DFT results

[PBEsol] Zr4NiPtGe2Si2 (Cm): longitudinal wave speed cL in a polycrystal = 5.779 km/s, polycrystalline transverse sound velocity = 3.155 km/s, elastic-constant Debye temperature TD = 410.5 K